Simulation summary

When a (100) slab of ordered Sn₀.₅Si₀.₅ (about 11 Å thick, with In for the outermost Si) is calculated with GGA-PBE, the mean distance to the nearest neighbour is 2.842 Å, the height between the outermost atoms is 9.844 Å and the distance from a replaced site to the nearest atom of the rest of the film is 3.176 Å.